Calculated properties

| Compound | Symmetry | Functional | Isotropically averaged refractive index n(λ → ∞) | Extraordinary minus ordinary refractive index |
|---|---|---|---|---|
| Sr2CaO3 | P-3m1 | DFT (PBEsol) | 1.974 | 0.002 |